First-principles data

Q: What does harmonic transition-state theory on optB88-vdW//rev-vdW-DF2 give for the reaction AlH(N(CH3)2)2* → AlH(N(CH3)2)* + N(CH3)2* on Al/Rh-terminated RhAl(110) (remark: the same calculation in rev-vdW-DF2 missed its lab check on barriers)?
A: The log10 of the forward rate constant in s⁻¹ at 200 °C is 4.4, the log10 of the forward rate constant in s⁻¹ at 300 °C is 6.1, the log10 of the forward rate constant in s⁻¹ at 400 °C is 7.3, the log10 of the reverse reaction rate per site in s⁻¹ at unit coverages and 300 °C is 10.1 and the log10 of the reactive uptake coefficient per gas-surface collision at T = 300 °C is 0.0.

Task: estimate the ωB97M-V//ωB97X-D3(BJ) result for the gas-phase dissociative ionization e⁻ + BH(NMe2) → BH⁺ + NMe2 + 2 e⁻ (remark: not checked against measurements).
Answer: 0 K thermochemical limit for the reaction 14.31 eV

Task: estimate the ωB97X-D3(BJ) result for gaseous MoO2(acac)2 (acac: acetylacetonate).
Answer: magnitude of the dipole moment 7.13 D

Task: estimate the ωB97M-V//ωB97X-D3(BJ) result for gaseous V(vinyl)Cl2 (name: dichloro(vinyl)vanadium) (remark: not checked against measurements; a ground state's spin is unsure).
Answer: IE_ad 8.46 eV

Task: estimate the HSE06 on r2SCAN geometries result for an O atom (bonded to 1 In, 1 Ga and 1 Zn; 2.78 Å from the defect) at an O vacancy holding one H (charge -1; as H on metal; the missing O was bonded to 1 In, 2 Ga and 1 Zn; nearest metals Ga at 1.8 Å, In at 2.5 Å, Ga at 2.5 Å, Zn at 2.7 Å and Zn at 2.9 Å) in amorphous InGaZnO4 of low density (5.53 g/cm³) (remark: such values missed their lab check; a learned potential made the glass; it may ionize in a larger cell; metals trap two of the electrons, and in HSE06 such forms are almost never as stable as charge +1; includes a lasting rearrangement of the glass).
Answer: C_Q(¹⁷O) 5.21 MHz

Q: What does LAK on r2SCAN geometries give for an O atom (bonded to 1 Ga and 2 Zn; 2.47 Å from the defect) at an O vacancy (charge 0; the missing O was bonded to 1 In, 2 Ga and 1 Zn; nearest metals Ga at 1.6 Å, In at 1.7 Å, Ga at 2.1 Å, Zn at 2.5 Å and Zn at 3.6 Å) in amorphous In-Ga-Zn oxide (In:Ga:Zn = 1:2:1) (remark: such values missed their lab check; a learned potential made the glass)?
A: The C_Q(¹⁷O) is 3.80 MHz.

Q: What does DFT-HSE06 give for the P_Si–C_O complex in alpha-quartz SiO2 (charge 0, spin 1/2, about C1 symmetry, nucleus: O with 1 P at 1.57 Å and 1 Si at 1.64 Å, 2.65 Å from the atom with the most spin)?
A: The p contribution to the site's PAW-sphere spin magnetisation is 0.026 electrons.

Q: What does DFT-r2SCAN give for an O atom (bonded to 3 Ga at 1.85 to 1.97 Å) (the lower in coupling of 2 such) in amorphous Ga-Zn-O with Ga:Zn = 5:1 (quenched, defect-free, sample ID 2) (remark: such values missed their lab check; a learned potential made the glass)?
A: The C_Q(¹⁷O) is 5.74 MHz and the EFG tensor asymmetry is 0.26.

Task: estimate the DFT-PBEsol result for ML NbOI2 (NbOI2 structure) (at -2% strain along the metal-oxygen chain axis with the other axis held, relaxed from a polar start) (remark: the same calculation in r2SCAN+rVV10 missed its lab check; it has no polar well).
Answer: polar displacement of the metals along the metal-oxygen chain axis 0.000 Å

Q: What does r2SCAN+rVV10//rev-vdW-DF2 give for CH3CH(CH2)NCHCNCCH2* → CH3CH(CH2)NCHCNC* + CH2* on Ni-terminated δ-Ni2Si(100) (lattice parameters b < a < c) (remark: the same calculation in rev-vdW-DF2 missed its lab check)?
A: The Ea from the adsorbed reactant is 1.27 eV.

Task: estimate the r2SCAN on HSE06 geometries result for the V_N–C_N complex in β-Si3N4 (P63/m) (charge +1, spin 1/2, on the N site with 3 Si at a mean 1.74 Å and the N site with 3 Si at a mean 1.74 Å, about C1 symmetry, nucleus: N with 3 Si at 1.72 to 1.74 Å, 2.8 Å from the atom with the most spin) (remark: this charge is never the stable one).
Answer: e²Qq/h (¹⁴N) -2.03 MHz and net spin within the atom's Voronoi cell 0.029 electrons

Q: What does DFT-PBEsol give for an isolated Cu adatom at an Mn-alloyed B-type step edge on Cu(111) (Mn in alternate edge sites) (remark: the added element's arrangement is assumed)?
A: The energy at the lower step edge relative to the terrace is -0.654 eV.